First-principles data

Formula  Symmetry  Case  Functional  Remark  Result
Al2Pt  Fm-3m  vacancy-mediated migration of lanthanum, substituting for Al, as a complex with a vacant Al site  PBEsol on r²SCAN geometries  the same calculation in r2SCAN missed its lab check; may not be converged with the cell's size  activation energy of diffusion at a fixed vacancy concentration -0.08 eV
zincblende AsGa  -  platinum interstitial, charge +1, spin 1/2, about C1 symmetry, nucleus: As with 4 Ga at 2.45 to 2.46 Å, 3.77 Å from the atom with the most spin  r²SCAN on HSE06 geometries  rough, as it's sensitive to the k-mesh  quadrupole coupling constant e²qQ/h of ⁷⁵As 8.42 MHz